DFT-HSE06 predicts that the Va_Si-F_i associate in diamond cubic silicon (charge -1, spin 1, about C3v symmetry, nucleus: Si with 4 Si at 2.35 to 2.36 Å, 3.89 Å from the atom with the most spin, mean of 3 alike) (remark: the isotropic part lacks core polarization) has a Fermi-contact hyperfine coupling a for silicon-29 of -12.4 MHz and an axial component b of the ²⁹Si hyperfine tensor (A∥ = a + 2b) of -1.57 MHz.